Sc4InGaN6 (space group C2/m) | DFT (PBEsol) | static k value 52.5
InY3S6 (space group No. 146) | DFT (PBEsol) | static k value 17.9
TaAg2AsO6 (space group No. 2) | DFT (PBEsol) | static k value 14.2
Ba2TlNaBr6 (space group No. 146) | r2SCAN meta-GGA | static k value 7.3
Sc4Ba3O9 (space group No. 148) | r2SCAN meta-GGA | static k value 26.1
CdCu2SiS2TeSe (space group No. 1) | DFT (PBEsol) (remark: doubtful) | static k value 12.6
CaSnF6 (space group Fm-3m), at 4 GPa | r2SCAN meta-GGA | static k value 4.5
RhLaF6 (space group No. 148), with the lattice vectors of YRhF6 | r2SCAN meta-GGA | static k value 7.8
HgK2SiSe4 (space group No. 121), +1.2% [001] uniaxial strain | r2SCAN meta-GGA | static k value 11.5
CaMgO2 (space group No. 166) | r2SCAN meta-GGA | static k value 12.8
IGZO (space group No. 160), -1.5% [11-20] uniaxial strain | r2SCAN meta-GGA | static k value 10.5
ScK2RbCl6 (space group No. 148), +1.5% [11-20] uniaxial strain | DFT (PBEsol) | static k value 6.2